Simulation summary

Task: estimate the r2SCAN+rVV10 result for Pnma Ca2SiO4(100) on F-43m GaSb(110).
Answer: work of separation W_sep 0.391 J m-2, shortest distance across the interface 1.95 Å and interface dipole potential step ΔV -1.00 eV

Q: What does r2SCAN+rVV10 give for the F-43m SiGe (110)/R-3m KLaTe2 (10-14) interface?
A: The work of separation W_sep is 0.654 J m-2, the shortest distance across the interface is 2.62 Å and the interface dipole potential step ΔV is 1.08 eV.

Task: estimate the r2SCAN+rVV10 result for the I4/mmm TiAl3 (101)/F-43m CdTe (110) interface (remark: this method failed a lab check: work of separation).
Answer: work of separation W_sep 1.47 J m-2

Task: estimate the r2SCAN+rVV10 result for the F-43m GaN (110)/P6_3/mmc LiO (11-20) interface.
Answer: work of separation W_sep 1.78 J m-2, shortest distance across the interface 1.94 Å and interface dipole potential step ΔV 2.27 eV

Q: What does r2SCAN+rVV10 give for the P6_3/mmc MoTe2 (0001)/Cmcm InBr (111) interface?
A: The work of separation W_sep is 0.318 J m-2, the shortest distance across the interface is 3.44 Å and the interface dipole potential step ΔV is -0.0557 eV.

Task: estimate the r2SCAN+rVV10 result for the Fm-3m RbCl (110)/Cmcm TlI (001) interface.
Answer: work of separation W_sep 0.403 J m-2, shortest distance across the interface 3.06 Å and interface dipole potential step ΔV -0.741 eV

Q: What does r2SCAN+rVV10 give for Fm-3m MnO(100) on P42/mnm SnO2(100)?
A: The work of separation W_sep is 1.60 J m-2, the shortest distance across the interface is 1.95 Å and the interface dipole potential step ΔV is -2.81 eV.

Task: estimate the r2SCAN+rVV10 result for the C2/c ZrMo2O8 (001)/P2_1/c TaON (111) interface.
Answer: work of separation W_sep 1.78 J m-2, shortest distance across the interface 2.00 Å and interface dipole potential step ΔV 0.772 eV

Q: What does r2SCAN+rVV10 give for the C2/m Ga2O3 (100)/I4/mmm Ba2ZrO4 (001) interface?
A: The work of separation W_sep is 0.915 J m-2, the shortest distance across the interface is 1.95 Å and the interface dipole potential step ΔV is 2.40 eV.

Q: What does r2SCAN+rVV10 give for the P4_2/mnm MgF2 (100)/F-43m HoNiSb (110) interface?
A: The work of separation W_sep is 0.642 J m-2, the shortest distance across the interface is 2.37 Å and the interface dipole potential step ΔV is -0.0162 eV.

Task: estimate the r2SCAN+rVV10 result for the Pnma SrCO3 (101)/Fm-3m SrO (100) interface.
Answer: work of separation W_sep 0.690 J m-2, shortest distance across the interface 2.44 Å and interface dipole potential step ΔV 0.465 eV

Task: estimate the r2SCAN+rVV10 result for the Fm-3m CaF2 (111)/Fm-3m Na2O (111) interface, fit 2.
Answer: work of separation W_sep 0.224 J m-2, shortest distance across the interface 2.29 Å and interface dipole potential step ΔV 0.151 eV

Task: estimate the r2SCAN+rVV10 result for the Fm-3m NaF (100)/F-43m GaAs (110) interface.
Answer: work of separation W_sep 0.230 J m-2, shortest distance across the interface 2.03 Å and interface dipole potential step ΔV -1.80 eV

Task: estimate the r2SCAN+rVV10 result for the C2/m Y2Si2O7 (110)/F-43m InAs (110) interface.
Answer: work of separation W_sep 0.460 J m-2, shortest distance across the interface 2.21 Å and interface dipole potential step ΔV -0.776 eV

Q: What does r2SCAN+rVV10 give for a film of Pb (111) on Li2SiO3 (100) (remark: this method failed a lab check: a work of adhesion's change between two substrates)?
A: The work of separation W_sep is 0.290 J m-2, the work of adhesion W_ad (at most 2γ_metal) is 0.289 J m-2 and the angle of contact is 112 deg.

Task: estimate the r2SCAN+rVV10 result for the Im-3m Mo (110)/F-43m ZnS (110) interface (remark: this method failed a lab check: work of separation).
Answer: work of separation W_sep 2.19 J m-2